Calculated properties

## SnGeBi4S8 (C2/m)
vdW-DF-C09 results
formation energy: -0.6 eV per atom